Calculated properties

Formula; Symmetry; Case; Method; Remark; Result
clean (100) surface of germanium with p(2×2) ordering of buckled dimers; -; "C atom (in C2H6N; bonded to 3 H and N; one of 2 alike) of the adsorbed product of the step Hf(NMe2)3* → Hf(NMe2)2* + NMe2* (earlier: Hf(NMe2)4 dissociates at its bond to NMe2), surface coverage 0.78 nm⁻²"; r2SCAN ΔSCF on r2SCAN+rVV10 geometries; "not checked against measurements; the product may have lower forms"; "C 1s CLS referenced to C bonded to 3 H and N in free Hf(NMe2)4, average of 8 like atoms -0.77 eV; initial-state part of the C 1s shift relative to C bonded to 3 H and N in gaseous Hf(NMe2)4, a mean over 8 such atoms 0.91 eV; relaxation part of the C 1s core-level binding-energy shift relative to C with 3 H and N neighbors in isolated gas-phase tetrakis(dimethylamino)hafnium, averaged over 8 such atoms -1.68 eV"
gas-phase dissociative ionization e⁻ + Bi(NMe2) → Bi + NMe2⁺ (rearranged) + 2 e⁻; -; -; ωB97M-V//ωB97X-D3(BJ); "not checked against measurements; a ground state's spin is unsure"; thermochemical reaction threshold ΔE(0 K) 7.32 eV
α-aluminium oxide; R-3c; substitutional Ag impurity at the Al site (Ag(Al)), q = -2, Ag displaced from the lattice site after relaxation; HSE06 (partly with r2SCAN force constants) + T-matrix; "not checked against measurements; the defect's scattering is probably a little low; a charged defect's resonance can depend on the cell's size"; lowest resonance frequency of phonon scattering from scattering phase shifts, sharp and broad resonances alike 2.6 THz
interstitial H near the interface of amorphous HfO2 on amorphous SiO2; -; 4.0 Å into the amorphous HfO2 from interface 1, bonded to 1 O at charge +2, bonded to 3 Hf at charge -1; r2SCAN; "one site in one model; the H stays a proton, with its electrons on the stack's own atoms; not converged with the cell's size; the same calculation in HSE06 missed its lab check"; effective correlation energy U (negative for negative-U behavior), charge state +1 5.30 eV
O vacancy with one H inside, in amorphous InScO (cation ratio In:Sc = 5:1); -; site-averaged; r2SCAN; "a learned potential made the glass; not checked against measurements; leaves out levels buried in the valence band, so may be too shallow; some of its traps are shallow in r2SCAN, and may ionise in a larger cell"; occupied defect Kohn–Sham eigenvalue relative to the CBM, charge -1 -0.44 eV
amorphous indium zinc oxide with an atomic In:Zn ratio of 1:2; -; "O atom (bonded to 4 Zn; 3.12 Å from the defect) at an O vacancy holding one H (charge -1; as H on metal; the missing O was bonded to 4 Zn; nearest metals Zn at 1.7 Å, Zn at 1.8 Å, Zn at 2.3 Å, Zn at 3.2 Å and Zn at 3.4 Å)"; r2SCAN; "such values missed their lab check; a learned potential made the glass; it may ionize in a larger cell; metals trap two of the electrons, and in HSE06 such forms are almost never as stable as charge +1; includes a lasting rearrangement of the glass"; "C_Q(¹⁷O) -2.13 MHz; EFG asymmetry parameter η 0.35"
bare W(110); -; "surface W atom (bonded to 10 W, and to N of the adsorbate; 0.1 Å above the adsorbate-free surface's top heavy atom) beside intact adsorbed NEt3, coverage 0.88 per nm²"; r2SCAN+rVV10; -; "shortest W-W bond distance 2.74 Å; largest bonded W–W distance 3.20 Å; surface–adsorbate W–N bond length 2.49 Å"
amorphous gallium zinc oxide with an atomic Ga:Zn ratio of 1:1; -; "Zn atom (with a share of the trapped electrons; neighbours O at 1.93, 2.01 and 2.05 Å; nearest metal Ga at 2.50 Å; 2.74 Å from the defect) at interstitial H (charge -1; as a hydroxyl; nearest metals Zn at 2.4 Å, Zn at 2.4 Å, Zn at 2.6 Å, Zn at 2.7 Å and Zn at 3.2 Å)"; r2SCAN; "not checked against measurements; a learned potential made the glass; metals trap two of the electrons; includes a lasting rearrangement of the glass; without the cell's charged background, about 0.2 eV higher per unit of positive charge; with the core hole its sign may differ"; "initial-state chemical shift of the Zn 1s binding energy from its mean in the defect-free film 0.12 eV; initial-state Zn 1s core-level binding energy shift relative to the same atom in the defect-free structure 0.68 eV"
bare ZrN(100) following bromine adsorption, 1.2 × 10¹⁴ cm⁻² Br added; -; reaction HBr(g) → Br(surface) + 1/2 H2(g), cell area 0.84 nm²; rev-vdW-DF2//r2SCAN+rVV10; not checked against measurements; avg. reaction energy, zero to current coverage -2.40 eV
amorphous phase of In-Ga-Zn-O with 1:4:1 cation stoichiometry; -; Ga atom (bonded to 4 O at 1.82 to 1.85 Å), pristine, quenched model 8; HSE06 on r2SCAN geometries; "such values missed their lab check; a learned potential made the glass"; ⁷¹Ga quadrupole coupling constant (C_Q) 11.7 MHz
bare monoclinic HfO2(001); -; N atom (bonded to 2 C and Si, and to Hf of the surface) of intact adsorbed SiMe2(NMe2)2, coverage 0.95 per nm²; PBEsol ΔSCF on r2SCAN+rVV10 geometries; "its lab check passed, but had no case like this; the surface is metastable, as it has a lower form; a bond of the surface opens"; N 1s BE (vs. E_vac of the adsorbate-free surface, one-point calibration to experiment) 405.07 eV
reaction Mo((CH3)3CN)2(N(CH3)2)2* → Mo((CH3)3CN)2(N(CH3)2)* + N(CH3)2* on Si-terminated tetragonal MoSi2(112) precovered with 19.4 Mo per nm²; -; A = 1.65 nm²; rev-vdW-DF2; "this method missed its lab check on clean surfaces' barriers; no saddle, as the path falls straight to the products"; barrier along the proposed path, relative to the gas-phase reactant -6.08 eV